DFT results

| crystal | case | theory | remark | result |
|---|---|---|---|---|
| H interstitial in amorphous In-W-O (In:W = 5:1) | 165-atom supercell, sample 3, E$_F$ at the CBM, referenced to ½H$_2$ | DD-PBE0 | a learned potential made the glass; not checked against measurements | formation energy at the most stable site (charge +1) -0.39 eV; formation energy at the most stable site (charge -1, counting only the hydride at -1) 0.03 eV; formation energy at the most stable site (charge -1, as a hydroxyl beside two trapped electrons) -0.95 eV |
| interstitial H in a non-crystalline In-Ga-Zn mixed oxide (In:Ga:Zn = 3:1:1 by moles of metal) | 168-atom supercell, sample 4, E$_F$ at the CBM, referenced to ½H$_2$ | DD-PBE0 | a learned potential made the glass; not checked against measurements | formation energy at the most stable site (charge +1) -0.86 eV |
| interstitial H in amorphous In-Mg oxide (In:Mg = 5:1) | 145-atom sample no. 1, Fermi level at the conduction band minimum, against ½H2 | HISS | a learned potential made the glass; not checked against measurements | formation energy at the most stable site (charge +1) -1.12 eV; formation energy at the most stable site (charge -1, counting only the hydride at -1) 0.60 eV; formation energy at the most stable site (charge -1, as a hydroxyl beside two trapped electrons) 0.38 eV |